AlFe2Mn in I4/mmm, Ru_Fe center, 1 of 16 replaced by PBEsol => net magnetic moment of the simulation cell (spin only) 0.000 Bohr magnetons, largest single-site spin moment (m_max) 2.165 Bohr magnetons
KAs4O6Br in P6/mmm, Br_i[0] center, 36-atom supercell by PBEsol => net magnetic moment of the simulation cell (spin only) 1 Bohr magnetons, largest single-site spin moment (m_max) 0.373 Bohr magnetons
Mg2InCr3S8 in R-3m, Cl substituting for S (next to 3 Cr and 1 Mg), 1 in 16 by TM (remark: not the ground state) => net magnetic moment of the simulation cell (spin only) 18.97 Bohr magnetons, largest single-site spin moment (m_max) 3.166 Bohr magnetons
GaAl6N7 in Imm2, Si substituting for Al (site 3 of 3), 8.33% Si by DD-RSH-CAM (remark: doubtful) => net magnetic moment of the simulation cell (spin only) 0.037 Bohr magnetons, largest single-site spin moment (m_max) 0.002 Bohr magnetons
beta-Ga2Se3 in Cc, Cu substituting for Ga (site 2 of 2), 1 in 12 by PBEsol (remark: doubtful) => net magnetic moment of the simulation cell (spin only) 0.105 Bohr magnetons, largest single-site spin moment (m_max) 0.030 Bohr magnetons
Mg3Cd3S2Se4 in P3m1, Sb substituting for Cd (next to 3 S and 1 Se), 1 in 12 by r²SCAN => net magnetic moment of the simulation cell (spin only) 1 Bohr magnetons, largest single-site spin moment (m_max) 0.365 Bohr magnetons
TlGeSbBr6 in P312, Li_i[0] center, 27-atom supercell by r²SCAN+D3(BJ) => net magnetic moment of the simulation cell (spin only) 1 Bohr magnetons, largest single-site spin moment (m_max) 0.128 Bohr magnetons
Sr2H3B5O11 in C2, V_B[0] center (site 1 of 3), 42-atom supercell by r²SCAN+D3(BJ) => net magnetic moment of the simulation cell (spin only) 3 Bohr magnetons, largest single-site spin moment (m_max) 0.566 Bohr magnetons
AgMg2F5 in Cmcm, V_F[0] center (site 3 of 3), 48-atom supercell by PBEsol (remark: doubtful: the moment doesn't fit the electron count, so bands are partly filled on this k-mesh) => net magnetic moment of the simulation cell (spin only) 0.889 Bohr magnetons, largest single-site spin moment (m_max) 0.096 Bohr magnetons
Fe4OF7 in Imm2, Ru_Fe center (site 1 of 3), 1 of 12 replaced by TM (remark: doubtful: the moment doesn't fit the electron count, so bands are partly filled on this k-mesh) => net magnetic moment of the simulation cell (spin only) 3.389 Bohr magnetons, largest single-site spin moment (m_max) 3.724 Bohr magnetons
Ni3CdCs4F12 in R-3m, V_Cs[0] center (site 1 of 2), 40-atom supercell by r²SCAN+rVV10 => net magnetic moment of the simulation cell (spin only) 13 Bohr magnetons, largest single-site spin moment (m_max) 1.940 Bohr magnetons
AlGaFe in I4mm, Al_Fe[0] center, 27-atom supercell by mBEEF (remark: doubtful) => net magnetic moment of the simulation cell (spin only) 0.101 Bohr magnetons, largest single-site spin moment (m_max) 1.150 Bohr magnetons
Y2FrF7 in Cmmm, O_F center (site 2 of 3), 1 of 21 replaced by r²SCAN+D3(BJ) => net magnetic moment of the simulation cell (spin only) 1 Bohr magnetons, largest single-site spin moment (m_max) 0.895 Bohr magnetons
ScInMn2O6 in R3, Ge substituting for In, 1 in 4 by r²SCAN+rVV10 => net magnetic moment of the simulation cell (spin only) 33 Bohr magnetons, largest single-site spin moment (m_max) 4.154 Bohr magnetons
Zn4Cd3O7 in Cm, Cu_Zn center (site 3 of 4), 1 of 12 replaced by r²SCAN => net magnetic moment of the simulation cell (spin only) 1.08 Bohr magnetons, largest single-site spin moment (m_max) 0.662 Bohr magnetons
open-framework elemental silicon (Si24) in Cmcm, Mo_Si center (site 3 of 3), 1 of 36 replaced by LDA => net magnetic moment of the simulation cell (spin only) 2 Bohr magnetons, largest single-site spin moment (m_max) 1.698 Bohr magnetons
CuCd2GaS4 in Cm, Sn substituting for Ga, 1 in 4 by r²SCAN+rVV10 (remark: doubtful: the moment doesn't fit the electron count, so bands are partly filled on this k-mesh) => net magnetic moment of the simulation cell (spin only) 0.549 Bohr magnetons, largest single-site spin moment (m_max) 0.094 Bohr magnetons
Bi2AuK2Rb3 in R-3m, V_Au[0] center, 32-atom supercell by M06-SX => net magnetic moment of the simulation cell (spin only) 1 Bohr magnetons, largest single-site spin moment (m_max) 0.210 Bohr magnetons
diaboleite (H4Pb2CuO4Cl2), Br_Cl center (1-fold site), 1 of 4 replaced by PBEsol => net magnetic moment of the simulation cell (spin only) 1.999 Bohr magnetons, largest single-site spin moment (m_max) 0.601 Bohr magnetons
germanium(IV) selenide in Fdd2, Re_Ge center (site 1 of 2), 1 of 12 replaced by LDA => net magnetic moment of the simulation cell (spin only) 1 Bohr magnetons, largest single-site spin moment (m_max) 0.494 Bohr magnetons
Cd6SSe2Te3 in Pmm2, Sb_Se center, 1 of 4 replaced by r²SCAN (remark: doubtful: the moment doesn't fit the electron count, so bands are partly filled on this k-mesh) => net magnetic moment of the simulation cell (spin only) 0.778 Bohr magnetons, largest single-site spin moment (m_max) 0.241 Bohr magnetons
CrZnScO4 in Imma, Sc_Zn[0] center, 28-atom supercell by r²SCAN+rVV10 (remark: doubtful) => net magnetic moment of the simulation cell (spin only) 0.003 Bohr magnetons, largest single-site spin moment (m_max) 2.786 Bohr magnetons
MgCdZn2O4 in P2/m, Ag substituting for Cd, 1 in 4 by r²SCAN+D4 (remark: doubtful: the moment doesn't fit the electron count, so bands are partly filled on this k-mesh) => net magnetic moment of the simulation cell (spin only) 0.833 Bohr magnetons, largest single-site spin moment (m_max) 0.269 Bohr magnetons
Ga4InN5 in Imm2, C_N center (next to 2 Ga and 2 In), 1 of 15 replaced by AK13 => net magnetic moment of the simulation cell (spin only) 0.998 Bohr magnetons, largest single-site spin moment (m_max) 0.358 Bohr magnetons